| Formula | Space group | Method | Mean distance from Na to its 6 nearest neighbours [Å] | Mean distance from Li to its 6 nearest neighbours [Å] |
|---|---|---|---|---|
| monoclinic Li2NaS6Y3 | C2/m, #12 | GGA-PBEsol | 2.791 | 2.745 |